{"compound": "vacancy of O at the head-to-tail 90° domain wall on (011) in polar orthorhombic (Pca21) HfO2", "system": "a twin that exchanges b and c, by the operation (a,c,b), charge 0, defect at (0.25, 0.75, 0.75) of the non-polar parent's cell, 3-fold O site, one defect per 74 Å² of wall", "method": "HSE06 on r²SCAN+rVV10 geometries", "remark": "not checked against measurements; the wall slides freely from some places", "defect–wall interaction energy, with attraction counted as positive [eV]": 0.253}
{"compound": "polar orthorhombic Pca2₁ Hf0.5Zr0.5O2 with an O vacancy at the 180° domain wall on (010)", "system": "with the tetragonal pattern kept and the polar layers in register, cations ordered in planes that alternate along c, at +1% biaxial strain across the polar axis, charge +2, defect at (0.25, 0.75, 0.25) of the non-polar parent's cell, 3-fold O site, one defect per 53 Å² of wall", "method": "r²SCAN+rVV10", "remark": "not checked against measurements; the periodic cell distorts the wall's potential step; the wall slides freely from some places; the wall is held partway through a step, so it depends on the defects' spacing; uncorrected for its images' field, which can attract the wall", "defect–wall interaction energy, with attraction counted as positive [eV]": 0.537}
{"compound": "Al in place of Hf at the 180° domain wall on (100) in polar orthorhombic (Pca21) HfO2", "system": "with the tetragonal pattern kept and the polar layers in register, charge -1, defect at (0.5, 0, 0.5) of the non-polar parent's cell, one defect per 51 Å² of wall", "method": "PBEsol on r²SCAN+rVV10 geometries", "remark": "not checked against measurements; the wall slides freely from some places; the fixed cell favours places midway through a step; the wall is held partway through a step, so it depends on the defects' spacing; uncorrected for its images' field, which can attract the wall", "defect–wall interaction energy, with attraction counted as positive [eV]": 0.426}
{"compound": "Y_Hf–V_O pair at the 180° domain wall lying in the (100) plane of the polar o-phase (Pca2₁) of HfO2", "system": "tetragonal distortion in phase across the boundary, polar layers not offset, net charge +1, pair at nonpolar parent coordinates (0.5, 0, 0.5) and (0.25, -0.25, 0.75), O site of coordination number 3, 51 Å² of boundary per pair", "method": "PBEsol on r²SCAN+rVV10 geometries", "remark": "not checked against measurements; the wall slides freely from some places; the fixed cell favours places midway through a step; uncorrected for its images' field, which can attract the wall", "defect–wall interaction energy, with attraction counted as positive [eV]": 0.485}
{"compound": "Sc substituting for Al at the 180° domain wall on (10-10) in wurtzite AlN", "system": "inversion boundary IDB* with zigzag structure, defect with q = 0, periodic wall area 93 Å² per defect", "method": "r²SCAN on r²SCAN+rVV10 geometries", "remark": "not checked against measurements", "defect–wall interaction energy, with attraction counted as positive [eV]": 0.071, "magnitude of the defect energy difference between the two domains [eV]": 0.000}
{"compound": "Al_Hf–V_O pair at the 180° domain wall lying in the (010) plane of the polar o-phase (Pca2₁) of Hf0.5Zr0.5O2", "system": "with the tetragonal pattern reversed and the polar layers in register, which is locally Pbca, cations ordered in planes that alternate along c, charge +1, defect at (0, 0, 0) and (-0.25, -0.25, 0.25) of the non-polar parent's cell, 3-fold O site, one defect per 53 Å² of wall", "method": "PBEsol on r²SCAN+rVV10 geometries", "remark": "not checked against measurements; uncorrected for its images' field, which can attract the wall", "defect–wall interaction energy, with attraction counted as positive [eV]": 0.036, "magnitude of the defect energy difference between the two domains [eV]": 0.001}